Computed values

amorphous InGaZnO4 cooled from the melt at 3 K/ps, H atom (neighbours Zn at 1.67 Å (which has 4 O), Zn at 1.71 Å (3 O); nearest O at 2.26 and 2.35 Å) with the most spin in its sphere at interstitial H (charge 0; as H on metal; nearest metals Zn at 1.7 Å, Zn at 1.7 Å, Ga at 2.8 Å, In at 3.1 Å and In at 3.2 Å) | DFT-r2SCAN (remark: a learned potential made the glass; the structure isn't a minimum in HSE06; this form is never the stable one in HSE06) | isotropic ¹H HFCC 681 MHz | A_min(¹H) (hyperfine principal value of smallest magnitude) 678 MHz | middle eigenvalue of the ¹H hyperfine matrix (ordered by magnitude) 680 MHz | principal ¹H hyperfine coupling constant of greatest magnitude 684 MHz
amorphous indium-gallium oxide (2:1 In:Ga), H atom (neighbours In at 2.12 Å (which has 6 O); nearest O at 1.87 and 2.76 Å) with the most spin in its sphere at interstitial H (charge 0; as H on metal; nearest metals In at 2.1 Å, Ga at 2.7 Å, In at 2.8 Å, In at 3.2 Å and Ga at 3.2 Å) | DFT-r2SCAN (remark: a learned potential made the glass; the structure isn't a minimum in HSE06; this form is never the stable one in HSE06) | isotropic ¹H HFCC 995 MHz | A_min(¹H) (hyperfine principal value of smallest magnitude) 990 MHz | middle eigenvalue of the ¹H hyperfine matrix (ordered by magnitude) 995 MHz | principal ¹H hyperfine coupling constant of greatest magnitude 1000 MHz